DFT results

monoclinic Cs-Rb-Ag-Bi compound Cs3RbAg2Bi2 in Pm was studied in DFT-HSE06, where its cell parameter a equals 7.122 Å, its b equals 6.945 Å, its cell length c equals 7.460 Å and its cell angle beta (conventional cell) equals 106.9 °.